At the r2SCAN level, Al3 Ca2 Mg1 Zn4 in P-4m2 shows a density of states at the Fermi level of 0.40 per eV per atom.

According to r²SCAN+rVV10, caesium guanidinate (CH4CsN3) in Pnma has an electron occupation of the 5p subshell per cesium atom of 6.0, a band center ε_5p − E_VBM of occupied Cs states of -7.75 eV, an electron occupation of the 2p subshell per carbon atom of 1.8, a band center ε_2p − E_VBM of occupied C states of -5.72 eV, an electron occupation of the 2p subshell per nitrogen atom of 4.2 and a band center ε_2p − E_VBM of occupied N states of -3.73 eV.